DFT results

With DFT (PBEsol), we obtain for Al$_5$Cu$_4$Rh [P4/m] a ΔH$_f$ of -0.4 eV per atom.